When SrTiO₃ [No. 87] (-2% biaxial strain in the (001) plane) is calculated with PBEsol, the lattice constant a is 11.97 Å, the lattice constant c is 3.761 Å, the density is 4.526 g/cm³, the mean distance to the nearest neighbour is 1.931 Å, the shortest distance from Ti to its first shell of neighbours is 1.789 Å and the longest distance from Ti to its first shell of neighbours is 1.946 Å. When unstrained SrTiO3 (isometric, Pm-3m) is measured, the density is 5.13 g/cm³ (single crystal).